K3Tm3NpS8 (R-3m) | r2SCAN+rVV10 | size of the spin moment μ_S per neptunium atom with spin-orbit interaction, neglecting 4f moments: 2.77 μB
K2Ho2US6 (C2/m) | r2SCAN+rVV10 | size of the spin moment μ_S per uranium atom with spin-orbit interaction, neglecting 4f moments: 1.77 μB
PrCoIrO6 (P312) | r2SCAN+U | size of the spin moment μ_S per iridium atom with spin-orbit interaction, neglecting 4f moments: 0.99 μB | size of the spin moment μ_S per oxygen atom with spin-orbit interaction, neglecting 4f moments: 0.17 μB
Rb2Tm2NpS6 (C2/m) | r2SCAN+rVV10 | size of the spin moment μ_S per neptunium atom with spin-orbit interaction, neglecting 4f moments: 2.77 μB